formula	symmetry	method	remark	energy of mixing from Ba2NiSbO6 and Ca2NiSbO6 in the Fm-3m structure [meV/atom]
BaCaNiSbO6	F-43m	TM	doubtful: the cell and its end members may not have kept one structure	19.14